Calculated properties

[N12] Cu2SnBi (space group P-3m1, No. 164), P-3m1-type order, 50% pairs of dissimilar atoms: N(E) within ~0.4 eV of E_F = 0.377 states/eV per atom
[DFT-HSE06] CaIn (space group Pm-3m, No. 221), in the unit cell of CaLi: N(E) within ~0.2 eV of E_F = 0.421 states/eV per atom, mean Fermi speed = 11.01 10⁵ m/s, G_H = 17.12 GPa, Young's modulus E in the Hill approximation = 39.90 GPa, elastic stiffness c11 = 33.45 GPa, elastic stiffness c12 = 13.06 GPa
[r2SCAN+D3(BJ)+SOC] PtN2 (space group Pa-3), +0.8% biaxial strain in the (001) plane (remark: doubtful): hole effective mass (harmonic mean over directions) = 0.298 m_0
[MACE-MPA-0 (machine-learned potential)] SrPd2Si2 (space group P4/nmm, No. 129): G_H = 35.60 GPa, Young's modulus E in the Hill approximation = 94.27 GPa, elastic stiffness c11 = 147.7 GPa, elastic stiffness c12 = 44.55 GPa, elastic stiffness c13 = 72.54 GPa, elastic stiffness c33 = 128.8 GPa
[DFT-HSE06] BaBi2Al2O7 (space group R32, No. 155): volume per atom = 17.8 Å³/atom
[DFT-PBEsol] TiMnFe4 (space group F-43m, No. 216), +1.12% shear deformation between [001] and [110]: average nearest-neighbor distance = 2.449 Å, min. Mn–1NN distance = 2.719 Å, maximum first-shell bond length around manganese = 2.868 Å
[DFT-PBEsol] Pb3MoO6 (space group C2/m, No. 12), -3% biaxial strain in (001), no Poisson relaxation: average electron effective mass = 0.55 m_0
[DFT (LDA)] ScGaAlN3 (space group P3m1, No. 156): average electron effective mass = 0.45 m_0
[HSE06+D3(BJ)] potassium hexabromopalladate(IV) (space group R-3, No. 148): heat of formation = -1.27 eV atom⁻¹
[CAM-B3LYP] stibnite Sb2S3 (space group Pnma), +2.25% shear strain between [001] and [010]: theoretical minimum direct band gap = 4.515 eV; vs measured: unstrained Sb2S3 (Pnma): smallest direct gap = 1.72 eV (single crystal, direct, optical absorption)
[DFT-HSE06] vacancy-ordered double perovskite cesium hexachloroplatinate, +0.8% uniaxial strain parallel to [110] (remark: doubtful): hole effective mass (harmonic mean over directions) = 3.731 m_0
[DFT-r2SCAN] CuMnO2 (space group R-3m): heat of formation = -1.51 eV atom⁻¹